Computed values

## monoclinic NiNaSO$_{4}$F (C2/c, #15), calcium atom occupying a sodium lattice site, site fraction 1/4
GGA-PBEsol results
remark: not the ground state; doubtful
theoretical widest gap near the Fermi level: 1.124 eV

## RhIr$_{8}$, (100) film, ~8 Å thick ({110} of the parent cubic lattice), outermost Ir replaced by Au
GGA-PBEsol results
density of states within about 0.2 eV of the Fermi level: 1.272 states/eV per atom

## tetragonal TiSn$_{2}$O$_{4}$ (P4$_{2}$/mbc, #135), arsenic atom occupying an oxygen lattice site (next to 1 Sn and 2 Ti), site fraction 1/16
GGA-PBEsol results
remark: doubtful
net spin moment of the cell: 0.273 μB
largest spin moment on one atom: 0.068 μB

## trigonal Cu$_{2}$Mg$_{2}$Ca$_{3}$P$_{4}$ (P-3m1, #164), neutral missing copper atom, 33-atom supercell, referenced to the pure elements
LDA results
remark: doubtful: it includes the strain energy of another functional's geometry
formation energy: 0.69 eV

## tetragonal Ga$_{2}$MoTa$_{2}$ (P4/mbm, #127), (100) surface plane, 13.4 Å thick
GGA-PBEsol results
work function: 4.53 eV

## NiCu5Al4 (Cm), (010) surface, 6.1 Å film
WC results
remark: doubtful
density of states within about 0.2 eV of the Fermi level: 0.504 states/eV per atom

## trigonal GaIn$_{2}$NSb$_{2}$ (P3m1, #156), (11-20) surface plane, 4.1 Å thick
r²SCAN results
electron affinity: 3.61 eV

## Pt3Ni5Ge3Si5 (Cm), Co substituting for Ni (next to 3 Ge, 3 Ni, 1 Pt and 3 Si), 1 in 10
MACE-MPA-0 (machine-learned potential) results
substitution energy: -0.13 eV

## monoclinic Y$_{2}$O$_{3}$ (C2/m, #12), barium atom occupying an yttrium lattice site (site 2 of 3), site fraction 1/12
r²SCAN+rVV10 results
remark: doubtful: it includes the strain energy of another functional's geometry
substitution energy: 5.55 eV

## Sn3Ge5 (Fmm2)
r²SCAN results
density of states within about 0.4 eV of the Fermi level: 0.062 states/eV per atom

## orthorhombic NiCuMg$_{2}$Ge$_{2}$ (Ibam, #72)
r²SCAN+rVV10 results
formation energy: -0.26 eV/atom

## orthorhombic Cu$_{3}$Ag (Imma, #74)
EAM (force field) results
bulk modulus: 140 GPa